{"compound": "monoclinic WPb2O5", "space_group": "C2/m", "method": "r2SCAN+U", "elastic shear modulus [GPa]": 16, "Young's modulus E [GPa]": 42}
{"compound": "orthorhombic GaNiLa2", "space_group": "Amm2", "method": "r²SCAN", "elastic shear modulus [GPa]": 10.9, "Young's modulus E [GPa]": 30}
{"compound": "gamma2-Al8Mn5", "method": "r²SCAN", "elastic shear modulus [GPa]": 62, "Young's modulus E [GPa]": 150}
{"compound": "trigonal AlMgLiH6", "space_group": "P321", "method": "r²SCAN", "elastic shear modulus [GPa]": 35, "Young's modulus E [GPa]": 84}
{"compound": "orthorhombic Ti2NaO4", "space_group": "Pnma", "method": "r²SCAN", "elastic shear modulus [GPa]": 88, "Young's modulus E [GPa]": 222}
{"compound": "tetragonal ordered MgTe0.75Se0.25", "space_group": "P-4m2", "method": "r²SCAN", "elastic shear modulus [GPa]": 14, "Young's modulus E [GPa]": 39}
{"compound": "tetragonal BeMgTe2", "space_group": "I-42d", "method": "r2SCAN+rVV10", "elastic shear modulus [GPa]": 23, "Young's modulus E [GPa]": 59}
{"compound": "tetragonal InSiS3", "space_group": "I4/m", "method": "r2SCAN+rVV10", "elastic shear modulus [GPa]": 12, "Young's modulus E [GPa]": 29}
{"compound": "monoclinic Rh6FeB3", "space_group": "Cm", "method": "r²SCAN", "elastic shear modulus [GPa]": 66, "Young's modulus E [GPa]": 182}
{"compound": "TlNi2S2", "space_group": "I4/mmm", "method": "GGA-PBEsol", "elastic shear modulus [GPa]": 20, "Young's modulus E [GPa]": 54}
{"compound": "tetragonal Mn2RaSb2", "space_group": "I4/mmm", "method": "r²SCAN", "elastic shear modulus [GPa]": 22, "Young's modulus E [GPa]": 56}
{"compound": "Mn5Si3-type Zr5Si3", "space_group": "P63/mcm", "method": "r²SCAN", "elastic shear modulus [GPa]": 88, "Young's modulus E [GPa]": 217, "expt.": "Young's modulus = 220 GPa"}
{"compound": "triclinic V2TiO4", "space_group": "P-1", "method": "r2SCAN+U", "elastic shear modulus [GPa]": 91.1, "Young's modulus E [GPa]": 231}
{"compound": "hexagonal AlCu2Nd", "space_group": "P63/mmc", "method": "r²SCAN", "elastic shear modulus [GPa]": 22, "Young's modulus E [GPa]": 59}
{"compound": "trigonal Ag2LiCl3", "space_group": "P-3m1", "method": "r²SCAN", "elastic shear modulus [GPa]": 11, "Young's modulus E [GPa]": 30}
{"compound": "monoclinic Na4P2S6", "space_group": "C2/m", "method": "r²SCAN", "elastic shear modulus [GPa]": 14, "Young's modulus E [GPa]": 36}
{"compound": "monoclinic CoCa2TeO6", "space_group": "P21/c", "method": "r2SCAN+U", "elastic shear modulus [GPa]": 67, "Young's modulus E [GPa]": 176}
{"compound": "orthorhombic Ta3Zr2Ge4", "space_group": "Pnma", "method": "r²SCAN", "elastic shear modulus [GPa]": 96, "Young's modulus E [GPa]": 244}
{"compound": "tetragonal LiOH", "space_group": "P4/nmm", "method": "r2SCAN+rVV10", "elastic shear modulus [GPa]": 12, "Young's modulus E [GPa]": 32}
{"compound": "orthorhombic Mn4Sc3Ge4", "space_group": "Immm", "method": "r²SCAN", "elastic shear modulus [GPa]": 57, "Young's modulus E [GPa]": 142}
{"compound": "BiGeTe3", "space_group": "R-3", "method": "r2SCAN+D4", "elastic shear modulus [GPa]": 13, "Young's modulus E [GPa]": 32}
{"compound": "Cr2B", "space_group": "I4/mcm", "method": "r²SCAN", "elastic shear modulus [GPa]": 204.7, "Young's modulus E [GPa]": 504}
{"compound": "monoclinic BaBiO3", "space_group": "C2/m", "method": "r²SCAN", "elastic shear modulus [GPa]": 46, "Young's modulus E [GPa]": 123}
{"compound": "monoclinic MnF3", "space_group": "C2/c", "method": "r2SCAN+U", "elastic shear modulus [GPa]": 23, "Young's modulus E [GPa]": 54}